Computed values

Li substituting for Cd in CdAs2 (I4122) (1 in 8) was studied in LDA, where its computed widest gap near the Fermi level equals 0.413 eV and its computed gap between filled and empty levels equals 0.000 eV. Measurements on undoped CdAs2 (I4122) find a band gap of 1.0 eV (298 K).

monoclinic Ca3ScNBiSb (C2/c) was studied in GAM, where its density of states within about 0.4 eV of the Fermi level equals 0.137 states/eV per atom and its energy of mixing from Ca3ScNSb2 and Ca3ScNBi2 in the Immm structure equals 3.673 meV/atom.

Within GAM, Cl substituting for N (site 1 of 5) in TaW3MoN5 (P3m1) (1 in 20) (remark: doubtful: it includes the strain energy of another functional's geometry) is found to have a substitution energy of 4.90 eV.

Within MS-B86bl, Mg4Zn3 (P6/mmm) is found to have a density of states within about 0.4 eV of the Fermi level of 0.312 states/eV per atom.

Within PBEsol, Zn substituting for Al in ScCu4Al (F-43m) (1 in 4) is found to have a density of states within about 0.4 eV of the Fermi level of 0.359 states/eV per atom.

Within PBEsol, orthorhombic CuNaF3 (Pnma) (remark: doubtful: it relaxed to a cell whose proportions differ from the given one's by over 8%) is found to have an elastic Debye temperature of 382.1 K.

The point defect Rh_{Si} in zircon (ZrSiO4) (25% Rh-doped) was studied in M05-2X, where its computed widest gap near the Fermi level equals 5.959 eV, its computed gap between filled and empty levels equals 5.959 eV, its net spin moment of the cell equals 1 μB and its largest spin moment on one atom equals 0.674 μB. Experimentally, undoped ZrSiO4 (body-centred tetragonal, I41/amd) has a band gap of 6.5 eV (approximate experimental value).

Within BEEF-vdW, the (100) surface of tetragonal Pt2CoFe (I4/mmm) (5.7 Å slab) is found to have a net moment of 1.51 μB/atom.